r2SCAN+U gives LiMnF<sub>4</sub> (P2<sub>1</sub>/c) a magnitude of C<sub>Q</sub>(Mn) of 24.2 MHz and a highest Mn NQR frequency of 7.24 MHz.
r²SCAN gives Fe14CoAl (Cmmm) a magnitude of C<sub>Q</sub>(Al) of 2.05 MHz and a highest Al NQR frequency of 0.580 MHz.
r²SCAN predicts that Nd3NiAlS7 (P63) has a magnitude of C<sub>Q</sub>(Al) of 0.650 MHz and a highest Al NQR frequency of 0.195 MHz.
r2SCAN+rVV10 predicts that BiSBr (Pnma) has a magnitude of C<sub>Q</sub>(S) of 6.46 MHz, a highest S NQR frequency of 3.29 MHz, an electric field gradient V<sub>zz</sub> at Br of 9.91 ×10²¹ V/m², a (V<sub>xx</sub> − V<sub>yy</sub>)/V<sub>zz</sub> at the Br site of 0.99, a magnitude of C<sub>Q</sub>(Br) of 74.0 MHz and a highest Br NQR frequency of 42.6 MHz.
r²SCAN gives CaGaAs (Pnma) a magnitude of C<sub>Q</sub>(Ga) of 30.8 MHz, a highest Ga NQR frequency of 16.9 MHz, an electric field gradient V<sub>zz</sub> at As of 17.4 ×10²¹ V/m², a (V<sub>xx</sub> − V<sub>yy</sub>)/V<sub>zz</sub> at the As site of 0.41, a magnitude of C<sub>Q</sub>(As) of 131 MHz and a highest As NQR frequency of 67.2 MHz.
r²SCAN predicts that Y6BSe3S2 (C2/m) has a magnitude of C<sub>Q</sub>(S) of 0.486 MHz and a highest S NQR frequency of 0.244 MHz.
r²SCAN predicts that SrCa<sub>2</sub>Ag (P4/mmm) has a magnitude of C<sub>Q</sub>(Ca) of 0.229 MHz, a highest Ca NQR frequency of 0.049 MHz, an electric field gradient V<sub>zz</sub> at Ag of 0.53 ×10²¹ V/m² and a (V<sub>xx</sub> − V<sub>yy</sub>)/V<sub>zz</sub> at the Ag site of 0.00.
r2SCAN+rVV10 predicts that ZnC6H2O4N2·2H2O (P-1) has a magnitude of C<sub>Q</sub>(N) of 4.06 MHz and a highest N NQR frequency of 3.48 MHz.